vapor-phase ligand metathesis of SnH₃Cl with BH₃ giving SnH₄ and BH₂Cl by PW6B95-D3(BJ)//ωB97X-D3(BJ) (remark: not checked against measurements) -> activation enthalpy at 298 K (from separated reactants, singlet path) -7.1 kJ/mol
gas-phase protolysis WHCp2Cl + HCl → WCp2Cl2 + H2 by PW6B95-D3(BJ)//ωB97X-D3(BJ) (remark: the same calculation in ωB97M-V missed its lab check on activation energies) -> activation enthalpy at 298 K (from separated reactants, singlet path) 126.7 kJ/mol
gas-phase proton-transfer ligand exchange between NiCl₂ and HN(CH₃)₂ forming Ni(N(CH₃)₂)Cl + HCl by PW6B95-D3(BJ)//ωB97X-D3(BJ) (remark: the same calculation in ωB97M-V missed its lab check on activation energies; the saddle lies below the separated products) -> activation enthalpy at 298 K (from separated reactants, triplet path) 45.8 kJ/mol
protolytic ligand substitution of Ta(CH₃)₃Cl₂(g) with CH₃C(O)OH(g) that produces Ta(CH₃C(O)O)(CH₃)₃Cl(g) and releases HCl(g) by r2SCAN-D4//ωB97X-D3(BJ) (remark: the same calculation in ωB97M-V missed its lab check on activation energies; the saddle lies below the separated products) -> activation enthalpy at 298 K (from separated reactants, singlet path) -14.3 kJ/mol
the gas-phase protolysis MoF5 + CH3OH → Mo(CH3O)F4 + HF by PBE0-D3(BJ)//ωB97X-D3(BJ) (remark: the same calculation in ωB97M-V missed its lab check on activation energies) -> activation enthalpy at 298 K (from separated reactants, doublet path) -24.7 kJ/mol
Zr(N(CH₃)₂)4 + CH₃OH → Zr(N(CH₃)₂)3(CH₃O) + HN(CH₃)₂ (gas phase) by r2SCAN-D4//ωB97X-D3(BJ) (remark: the same calculation in ωB97M-V missed its lab check on activation energies) -> activation enthalpy at 298 K (from separated reactants, singlet path) -44.2 kJ/mol
the gas-phase oxidative addition PtCl2(CO) + SiHCl3 → PtH(SiCl3)Cl2(CO) by PBE0-D3(BJ)//ωB97X-D3(BJ) (remark: the same calculation in ωB97M-V missed its lab check on activation energies) -> activation enthalpy at 298 K (from separated reactants, singlet path) -34.6 kJ/mol
vapor-phase ligand metathesis of TiH₃Cl with SiH₄ giving TiH₄ and SiH₃Cl by PW6B95-D3(BJ)//ωB97X-D3(BJ) (remark: not checked against measurements; the saddle lies below the separated products) -> activation enthalpy at 298 K (from separated reactants, singlet path) 81.2 kJ/mol
the gas-phase protolysis SiBr3NH2 + NH3 → SiBr2(NH2)2 + HBr by PW6B95-D3(BJ)//ωB97X-D3(BJ) (remark: the same calculation in ωB97M-V missed its lab check on activation energies) -> activation enthalpy at 298 K (from separated reactants, singlet path) 15.9 kJ/mol
gas-phase abstraction Mo((CH3)3CN)2Cl2 + OH → Mo(CH3C(CH2)(CH3)N)((CH3)3CN)Cl2 + H2O by PBE0-D3(BJ)//ωB97X-D3(BJ) (remark: the same calculation in ωB97M-V missed its lab check on activation energies) -> activation enthalpy at 298 K (from separated reactants, doublet path) -22.6 kJ/mol
gas-phase abstraction MoO2(acac)2 + OH → MoO2(CH3C(O)CHC(CH2)O)(acac) + H2O, acac: acetylacetonate by PW6B95-D3(BJ)//ωB97X-D3(BJ) (remark: the same calculation in ωB97M-V missed its lab check on activation energies) -> activation enthalpy at 298 K (from separated reactants, doublet path) -19.7 kJ/mol
vapor-phase ligand metathesis of Rh(CH₂CHCH₂)₃ with GeH₄ giving RhH(CH₂CHCH₂)₂ and GeH₃CH₂CHCH₂ by r2SCAN-D4//ωB97X-D3(BJ) (remark: not checked against measurements; part of the path wasn't followed, so the barrier may be higher) -> activation enthalpy at 298 K (from separated reactants, singlet path) 83.0 kJ/mol
vapor-phase ligand metathesis of GeCl₂(CH₃)₂ with Al(CH₃)₃ giving GeCl(CH₃)₃ and Al(CH₃)₂Cl by r2SCAN-D4//ωB97X-D3(BJ) (remark: not checked against measurements) -> activation enthalpy at 298 K (from separated reactants, singlet path) 50.6 kJ/mol
gas-phase reaction of Pt(CH₃)₂ with PH₃ giving the oxidative-addition product PtH(CH₃)₂(PH₂) by ωB97M-V//ωB97X-D3(BJ) (remark: this method missed its lab check on activation energies; a lower saddle may exist; strong spin-orbit coupling is left out) -> activation enthalpy at 298 K (from separated reactants, triplet path) 106.6 kJ/mol
gas-phase protolysis Rh(EtCp)(chd) + N2H4 → Rh(NH2NH)(chd) + EtCpH, EtCpH: 1-ethylcyclopentadiene, chd: 1,3-cyclohexadiene by r2SCAN-D4//ωB97X-D3(BJ) (remark: the same calculation in ωB97M-V missed its lab check on activation energies; the saddle lies below the separated products) -> activation enthalpy at 298 K (from separated reactants, singlet path) 129.4 kJ/mol
the gas-phase protolysis WCl2I3 + HI → WClI4 + HCl by ωB97M-V//ωB97X-D3(BJ) (remark: this method missed its lab check on activation energies; strong spin-orbit coupling is left out) -> activation enthalpy at 298 K (from separated reactants, doublet path) 32.9 kJ/mol